First-principles data

Task: estimate the r²SCAN result for Y<sub>5</sub>ScIn<sub>2</sub>N<sub>2</sub> (space group I4/mmm).
Answer: ΔH<sub>f</sub> -1.2 eV per atom

Task: estimate the HSE06 result for AgZnGaS<sub>3</sub>(0 1 0) (space group Cm) (5.7 Å film).
Answer: theoretical VBM–CBM gap 2.9 eV

Q: What does r²SCAN give for Sc<sub>2</sub>In<sub>2</sub>AlGa<sub>2</sub>N<sub>7</sub> (space group Cm)?
A: The mean atomic volume is 11 Å³/atom.

Task: estimate the HSE06 result for a neutral vacant germanium site in Ru<sub>4</sub>Zn<sub>2</sub>GaGe (space group P4/mmm) (32-atom cell, from the pure elements) (remark: doubtful: it includes the strain energy of another functional's geometry).
Answer: E<sub>f</sub> 5.2 eV

Task: estimate the MACE-MPA-0 (machine-learned potential) result for ytterbium dodecaboride(0 0 1) (space group Fm-3m) (11.2 Å film).
Answer: surface energy per unit area 3.2 J/m²

Q: What does r²SCAN give for Cd substituting for Ag in Mg13Ag2 (space group P-1) (1 in 6) (remark: doubtful: the k-mesh, or the interpolation on it, may be too coarse)?
A: The cell parameter a is 5.704 Å, the length of lattice vector b is 7.604 Å and the lattice parameter c is 8.394 Å.

Task: estimate the HSE06 result for the (10-10) surface of Sc4RhInGa2 (space group R-3m) (5.5 Å film).
Answer: theoretical VBM–CBM gap 0.0 eV

Task: estimate the HSE06 result for the (110) surface of Y4AgZn (space group P4/mmm) (12.5 Å film) (remark: doubtful: it includes the strain energy of another functional's geometry).
Answer: surface energy per unit area 1.0 J/m²

Q: What does MACE-MPA-0 (machine-learned potential) give for Sc<sub>4</sub>TaP<sub>3</sub>N<sub>2</sub> (space group Imm2)?
A: The highest Γ-point phonon frequency of the simulation cell is 400.1 1/cm.

Q: What does GGA-PBEsol give for Ta<sub>4</sub>Rh<sub>5</sub>In(1 1 0) (space group P4/mmm) (8.1 Å film)?
A: The surface energy per unit area is 2.5 J/m².

Q: What does PET-OMat-S (machine-learned potential) give for titanium monoselenide(1 1 0) (space group Pnma) (4.5 Å film)?
A: The surface energy per unit area is 0.9 J/m².

Task: estimate the LAK result for Zr2Ru3NiSiGe2 (space group Pm).
Answer: mean density of states in a window of roughly ±0.4 eV centred on E<sub>F</sub> 0.574 states/eV per atom

Q: What does GGA-PBEsol give for manganese at the cobalt position (site 1 of 2) in alpha-dicobalt silicide (1 in 16)?
A: The ΔE<sub>sub</sub> is 0.1 eV.

Q: What does r²SCAN+D3(BJ)-ATM give for selenium at the copper position in 3R β-CuCNS (1 in 16) (remark: doubtful)?
A: The total spin magnetic moment of the cell is 0.499 μ_B and the maximum local spin moment is 0.021 μ_B.

Q: What does r²SCAN give for the (010) surface of Sc4FeGa (space group C2/c) (11.5 Å film)?
A: The average nearest-neighbor distance ⟨d<sub>NN</sub>⟩ is 2.625 Å, the film thickness (nucleus to nucleus) is 9.573 Å and the min. internuclear distance is 2.468 Å.

Task: estimate the GGA-PBEsol result for neutral aluminum on the manganese site (next to 8 Al and 6 Mn) in Mn<sub>3</sub>FeAl<sub>4</sub> (space group P4/mmm) (32-atom cell, from the pure elements).
Answer: E<sub>f</sub> 0.7 eV

Q: What does GGA-PBEsol give for Ir<sub>3</sub>Pt (space group C2/m)?
A: The mean density of states in a window of roughly ±0.4 eV centred on E<sub>F</sub> is 1.077 states/eV per atom.

Q: What does r²SCAN give for carbon at the sulfur position (4-fold site) in silver aluminium sulfide (space group P3m1) (1 in 18)?
A: The total spin magnetic moment of the cell is 2 μ_B.

Q: What does optB88-vdW give for bismuth at the ruthenium position in CsCl-type VRu (1 in 16)?
A: The mean density of states in a window of roughly ±0.4 eV centred on E<sub>F</sub> is 1.551 states/eV per atom.

Q: What does r²SCAN+rVV10+SOC give for Sc<sub>5</sub>Pt<sub>4</sub>Sn(1 1 0) (space group P4/mmm) (9.2 Å film) (remark: doubtful: it includes the strain energy of another functional's geometry)?
A: The surface energy per unit area is 1.3 J/m².

Task: estimate the r²SCAN+D3(BJ)-ATM result for rubidium at the strontium position in cubic double perovskite strontium aluminum tantalate (1 in 8).
Answer: ΔE<sub>sub</sub> 5.3 eV

Q: What does r²SCAN give for CeOs<sub>2</sub>Si<sub>2</sub>(1 0 0) (space group I4/mmm) (6.2 Å film) (remark: doubtful)?
A: The mean density of states in a window of roughly ±0.2 eV centred on E<sub>F</sub> is 1.639 states/eV per atom.

Q: What does rVV10 give for a sheet of In3SeF7 (space group P3m1) (1 layer) (remark: doubtful)?
A: The electron affinity (EA) is 4.9 eV.

Q: What does HSE06 give for a neutral vacant ruthenium site in Ti<sub>3</sub>RuCu<sub>2</sub> (space group P4/mmm) (24-atom cell, from the pure elements) (remark: doubtful: it includes the strain energy of another functional's geometry)?
A: The E<sub>f</sub> is 3.4 eV.